DFT results

[r2SCAN+U] Co2TeO6 (P42/mnm, #136), calculated at 600 K: lattice thermal conductivity within one 100 nm grain (a) = 10 W/(m K), lattice thermal conductivity within one 100 nm grain (b) = 10 W/(m K), lattice thermal conductivity within one 100 nm grain (c) = 15 W/(m K)